Simulation summary

Calculations on In on Hf's site next to Nb on Hf's site in monoclinic HfO2 in P21/c (charge +1, spin 1/2, about C1 symmetry, nucleus: O with 3 Hf at 2.04 to 2.15 Å, 2.73 Å from the atom with the most spin) with HSE06 hybrid DFT yield a p-projected spin magnetization within the atom's PAW sphere of 0.052 electrons.
Calculations on the etch step (*N)2(*NH)SiF + HF(g) + H2O(g) → (*N)(*NH)SiF2 + *NH + H2O(g) (HF breaking the Si-N back bond (to *N), with H2O as the proton's relay) on Si₃N₄ (amorphous, surface NH₂: 4.3 nm⁻², surface NH: 4.3 nm⁻²) (at the Si atom initially bonded to one F (1.61 Å) and three N (1.70, 1.78, 1.82 Å), 1.78 Å bond cleaved, 1.16 nm² surface cell) with HSE06-D3(BJ)//r²SCAN+rVV10 (remark: r2SCAN+rVV10 missed its lab check on barriers; a lower path may exist; its edge-sharing tetrahedra may be unusually reactive; one patch of a glass that a learned potential made; one site of one small amorphous model; the surface is metastable, as it has a lower form) yield an activation barrier relative to the adsorbed reactants of 1.94 eV.
With rev-vdW-DF2//r²SCAN+rVV10, we obtain for the etch step *RuCl2 + *Cl → RuCl3(g) (the Ru is an adatom, and takes Cl from the terrace) on RuAl(110), terrace coverage 4.0 Cl/nm² (simulation cell with a 1.00 nm² cross-section parallel to the surface) (remark: not checked against measurements; its electronic state is in doubt; r2SCAN+rVV10's magnetism here may be an artefact; the open-shell product is less sure) a reaction energy with the separated products as the final state of 5.22 eV, a product desorption energy of 4.39 eV and an energy to desorb the gaseous product from its lowest-energy adsorbed form found of 4.62 eV.
Calculations on an O atom (neighbours Zn at 1.94 Å (which has 4 O), In at 2.14 Å (5 O), In at 2.19 Å (6 O), Zn at 2.50 Å (4 O); 2.73 Å from the defect) at interstitial H (charge -1; as H on metal; nearest metals Zn at 1.6 Å, Zn at 1.7 Å, Zn at 3.2 Å, Zn at 3.2 Å and Zn at 3.2 Å) in indium zinc oxide (amorphous, 1 In per 2 Zn) with r²SCAN ΔSCF (remark: not checked against measurements; a learned potential made the glass; usually not the lowest form at this charge; without the cell's charged background, about 0.2 eV higher per unit of positive charge) yield an oxygen 1s core-level binding energy minus its mean value in the film without defects of -0.44 eV.